At the r2SCAN on HSE06 geometries level, a Sb–Zn defect pair (Sb_Si–Zn_Si) in diamond cubic Si [Fd-3m, No. 227] (Q = 0, S = 1/2, point group ~Cs) (remark: probably depends on the cell's size) shows a spin population summed over all Sb atoms of 0.00 electrons, a spin population summed over all Si atoms of 0.90 electrons and a spin population summed over all Zn atoms of 0.10 electrons.